We ran r2SCAN+rVV10 on the reaction SiH3CH3(g) → SiH3* + CH3* (dissociative adsorption) at two neighbouring atoms of a step's edge (bare Si and bare Si) on otherwise H-covered Si(001)-2×1 with unrebonded SB steps (4.73 nm² cell) (remark: this method missed its lab check on barriers; a spin crossing wasn't calculated) and found that its barrier height referenced to the adsorbed state is 1.18 eV, its relative energy of the transition state (zero = separated reactants) is 0.91 eV, its reverse barrier is 3.14 eV and its maximum uphill energy along the reaction pathway, from any state to any later one is 1.18 eV. We ran r2SCAN+rVV10 on the etch step (*Ge)2(*SiH)GeH + NF2(g) → (*Ge)2(*SiH)Ge• + NHF2(g) (NF2• taking H) on (2×1)-reconstructed Si0.5Ge0.5(100) surface with each dimer atom terminated by one hydrogen atom (simulation cell of 1.22 nm²) (remark: this method missed its lab check on barriers; one random arrangement of the alloy; semilocal DFT tends to lower or remove radicals' barriers) and found that its E_act (adsorbed reactants → TS) is 0.27 eV, its transition state energy ETS referenced to the free reactants is 0.12 eV, its reverse barrier height measured from the adsorbed product state is 0.46 eV and its effective barrier (largest energy rise from an earlier to a later state along the pathway, including desorption) is 0.28 eV. We ran rev-vdW-DF2//r2SCAN+rVV10 on the reaction O-H* + Ru(C6H6)(chd) → O-Ru(chd)(C6H6·H)* (Ru(C6H6)(chd) = (benzene)(1,3-cyclohexadiene)ruthenium) on amorphous SiO2 with 4.1 OH per nm² (1.45 nm² cell) (remark: r2SCAN+rVV10 missed its lab check on barriers; a lower path may exist; one patch of a glass that a learned potential made; the slab has a lower form) and found that its surface reaction barrier starting from the adsorbed state is 1.76 eV and its ΔETS (vs. separated reactants) is 0.80 eV. We ran HSE06-D3(BJ)//r2SCAN+rVV10 on the etch step (*N)2(*NH)SiF + H2O(g) → (*N)2SiF(OH)···*NH2 (H2O adding across the Si-N back bond (to *NH)) on β-Si3N4(0001) with 6.0 NH2 and 6.0 NH per nm² (1.50 nm² cell) (remark: r2SCAN+rVV10 missed its lab check on barriers) and found that its E(TS) − E(adsorbed state) is 1.74 eV, its apparent activation barrier relative to the separated reactants is 1.32 eV and its reverse barrier is 0.67 eV. We ran r2SCAN+rVV10 on the reaction O-H* + O-Hf(NEtMe)3* → (O)2Hf(NEtMe)2* + HNEtMe (later ligand exchange; following O-H* + Hf(NEtMe)4 → O-Hf(NEtMe)3* + HNEtMe; the grafted Hf is bonded to two O of the surface) on hydroxylated monoclinic HfO2(-111) with 2.3 terminal and 2.3 bridging OH/nm² (A = 1.31 nm² per surface cell) (remark: this method missed its lab check on barriers; a higher saddle may lie on the way) and found that its forward reaction barrier, Ea,fwd is 1.16 eV, its activation energy of the reverse reaction starting from the adsorbed products is 0.46 eV and its overall reaction barrier, maximum energy rise from any state to a subsequent state, including product desorption is 1.58 eV. We ran rev-vdW-DF2//r2SCAN+rVV10 on the reaction Mo(C6H6)2 → C12H11Mo* + H* (by C-H scission) at a full inhibitor layer of butanethiol (bound by BuSH → C4H9* + S* + ½ H2; 2.7 per nm²) on clean W(110) (A = 1.48 nm² per cell) (remark: not checked against measurements; from a constrained structure, not a true saddle; the inhibitors move aside, over an unknown barrier; the top may be a constrained point on the way into the layer; the true top may be higher) and found that its surface reaction barrier starting from the adsorbed state is 2.07 eV. We ran optB88-vdW//r2SCAN+rVV10 on the reaction Mo(NMe2)4 → C8H23MoN4* + H* (by C-H scission, on the surface's metal atoms; Mo(NMe2)4 = tetrakis(dimethylamido)molybdenum) on clean (100) surface of TiN (A = 1.16 nm² per cell) (remark: r2SCAN+rVV10 missed its lab check on barriers; crowded by its periodic images; the path was followed in a higher electronic state) and found that its surface reaction barrier starting from the adsorbed state is 0.16 eV and its ΔETS (vs. separated reactants) is -2.67 eV.